{"compound": "HfAu9", "space_group": "C2/m", "system": "(31-1) surface", "method": "the study of adsorption in HSE06 (starting from r2SCAN's structures)", "adsorption energy of COOH by HSE06 [eV]": -1.37, "adsorption energy of COOH less that of HCOO by HSE06 [eV]": 0.88, "adsorption energy of HCOO by HSE06 [eV]": -2.25}
{"compound": "CuGeAsTe(001)", "space_group": "C2/m, monoclinic", "method": "the study of adsorption in HSE06 (starting from r2SCAN's structures)", "adsorption energy of COOH by HSE06 [eV]": -0.22, "adsorption energy of HCOO by HSE06 [eV]": -0.14, "adsorption energy of COOH less that of HCOO by HSE06 [eV]": -0.08}
{"compound": "BiAuTe", "space_group": "P213", "system": "(100) surface", "method": "the study of adsorption in HSE06 (starting from r2SCAN's structures)", "adsorption energy of COOH by HSE06 [eV]": 0.02, "adsorption energy of HCOO by HSE06 [eV]": -0.73, "adsorption energy of COOH less that of HCOO by HSE06 [eV]": 0.74}